Q: What does PBEsol+U give for F6 Ni1 Sr1 (11-20) [R-3m, #166] (3.6 Å slab)?
A: The ionization potential is 8.67 eV.

Q: What does HSE give for the (100) surface of RbAuS2 [Cmcm] (8.5 Å film)?
A: The ionization potential is 4.96 eV.

Q: What does SCAN give for Ca1 Sn1 Sr1 (110) [F-43m, #216] (8.2 Å slab)?
A: The ionization potential is 3.35 eV.

Task: estimate the HISS result for the (010) surface of GdSi [Pnma] (3.8 Å film).
Answer: ionization potential 3.06 eV

Q: What does GGA-PBEsol give for selenium replacing sulfur (Se(S)) (next to 1 Mo and 2 W) in a sheet of Mo1 S2 Te2 W1 (1/12 substitution) (remark: doubtful)?
A: The ionization potential is 4.49 eV.

Q: What does HSE give for the (11-20) surface of MgHg3SeTe3 [R3m] (11.3 Å film)?
A: The ionization potential is 5.61 eV.

Task: estimate the r²SCAN+rVV10 result for Cl1 Mn1 O3 Sr2 (100) [P4/nmm, #129] (7.7 Å slab).
Answer: ionization potential 3.75 eV

Q: What does HSEsol give for Na1 Rb1 Se1 (100) [P4/nmm, #129] (7.2 Å slab)?
A: The ionization potential is 4.29 eV.

Q: What does r²SCAN+rVV10 give for Gd2S3-type Y2O3 (001) [Pnma, #62] (12.8 Å slab)?
A: The ionization potential is 4.20 eV.

Task: estimate the GGA-PBEsol result for Bi1 S6 Sc3 (010) [P21/m, #11] (7.5 Å slab).
Answer: ionization potential 5.77 eV

Q: What does r²SCAN give for the (100) surface of BaGeO3 [P212121] (4.6 Å film)?
A: The ionization potential is 5.95 eV.

Q: What does r²SCAN give for Ag2 Bi1 Sb1 Se4 (110) [Imma, #74] (8.6 Å slab)?
A: The ionization potential is 4.55 eV.

Task: estimate the TM result for Mg1 N2 Zr1 (101) [I41/amd, #141] (8.0 Å slab).
Answer: ionization potential 4.35 eV

Task: estimate the optB88-vdW result for α-LiNbWO6 (100) (4.7 Å slab).
Answer: ionization potential 7.83 eV

Q: What does r²SCAN+SOC give for Mo1 N4 Sc3 (110) [P2/c, #13] (7.9 Å slab)?
A: The ionization potential is 2.68 eV.

Task: estimate the LDA result for Pb3 S2 Te1 (010) [C2/c, #15] (13.0 Å slab).
Answer: ionization potential 4.93 eV

Task: estimate the r²SCAN+rVV10 result for the neutral selenium vacancy (V(Se)) (site 6 of 6) in a sheet of Bi1 Sb2 Sc1 Se6 (supercell of 20 atoms) (remark: doubtful).
Answer: ionization potential 5.10 eV

Task: estimate the HISS result for As1 Ru1 Se1 (100) [P21/c, #14] (11.2 Å slab).
Answer: ionization potential 5.67 eV

Task: estimate the r²SCAN+rVV10 result for As4 Be1 Cd1 Sn2 (100) [I-4, #82] (5.8 Å slab).
Answer: ionization potential 4.91 eV

Task: estimate the r²SCAN result for B1 K3 P2 (110) [C2/c, #15] (6.2 Å slab).
Answer: ionization potential 2.94 eV

Task: estimate the r²SCAN result for the (11-20) surface of PbGeTeO6 [P312] (5.1 Å film).
Answer: ionization potential 6.85 eV

Q: What does HSE give for O3 Os1 Sr1 (001) [C2/m, #12] (4.1 Å slab)?
A: The ionization potential is 4.33 eV.

Task: estimate the GGA-PBEsol result for the (010) surface of Cs2SrZn2Se4 [C2/m] (4.2 Å film).
Answer: ionization potential 4.32 eV

Task: estimate the rVV10 result for a freestanding sheet of Hf1 Pt4 S2 Se8 [Cm, #8] (1-layer-thick film).
Answer: ionization potential 5.39 eV

Q: What does rVV10 give for a neutral Se-on-Pb antisite in a sheet of PbSnSe2 (36-atom cell) (remark: doubtful)?
A: The ionization potential is 5.68 eV.

Task: estimate the r²SCAN result for a freestanding sheet of Ga4 In2 S3 Te3 (remark: doubtful).
Answer: ionization potential 5.81 eV

Q: What does r²SCAN+D3(BJ) give for a freestanding sheet of Pd1 Pt3 S8 [R-3m, #166] (2 monolayers)?
A: The ionization potential is 6.19 eV.

Q: What does optB88-vdW give for K1 La1 S2 (11-20) [R-3m, #166] (12.7 Å slab)?
A: The ionization potential is 4.50 eV.

Task: estimate the HSE06+D3(BJ) result for a freestanding sheet of Ba1 F12 Rh2 [P-1, #2] (1-layer-thick film).
Answer: ionization potential 10.37 eV

Q: What does r²SCAN give for Al1 In1 P1 Sb1 (11-20) [P3m1, #156] (4.2 Å slab)?
A: The ionization potential is 5.58 eV.

Task: estimate the HSE result for the (11-20) surface of AlB3As4 [R3m] (7.0 Å film) (remark: doubtful: this k-mesh is coarse for a metal).
Answer: ionization potential 5.58 eV

Q: What does SOGGA give for a freestanding sheet of Cl6 Cr1 Ti1?
A: The ionization potential is 5.02 eV.